First-principles data

Calculations on an O atom (bonded to 1 In, 1 Ga and 1 Zn; 3.76 Å from the defect) at interstitial H (charge +1; as a hydroxyl; nearest metals Ga at 2.5 Å, Zn at 2.7 Å, In at 2.9 Å, Ga at 3.0 Å and In at 3.0 Å) in low-density amorphous structure of InGaZnO4 at 5.24 grams per cubic centimetre with r2SCAN (remark: not checked against measurements; a learned potential made the glass; without the cell's charged background, about 0.2 eV higher per unit of positive charge; with the core hole its sign may differ) yield an initial-state O 1s binding-energy shift (relative to its element's mean in the defect-free film) of 0.04 eV and an initial-state O 1s binding-energy shift (relative to the same atom without the defect) of 0.02 eV.